We ran PBE on orthorhombic ordered MnS0.5Se0.5 in No. 21 and found that its cell parameter a is 5.577 Å, its unit-cell edge length b is 5.671 Å, its c is 5.677 Å, its volumetric mass density is 4.085 g cm⁻³, its average distance from each atom to its closest neighbor is 2.413 Å and its shortest Mn–X distance (X in the first shell) is 2.382 Å. When trigonal Ti-Ta-Cu compound Ti2TaCu3 in No. 156 is calculated with EAM (force field), the c11 is 94.54 GPa, the c12 is 144.1 GPa, the c13 is 54.29 GPa, the c33 is 174.9 GPa and the c44 is 26.59 GPa. We ran PBE on orthorhombic ordered Hf0.25Zr0.25Ti0.5O2 in No. 21 (+4.5% biaxial (001) strain at constant perpendicular cell length) and found that its average distance from each atom to its closest neighbor is 2.056 Å, its shortest Ti–X distance (X in the first shell) is 2.044 Å and its maximum distance from Ti to its first-shell neighbors is 2.054 Å. When Mo3InSe3 in P63/m (-1.5% uniaxial strain along [11-20]) is calculated with PET-OMat-S (machine-learned potential), the energy relative to the unstrained structure is 0.314 meV atom⁻¹ and the uniaxial tensile stress (negative in compression) is -0.334 GPa.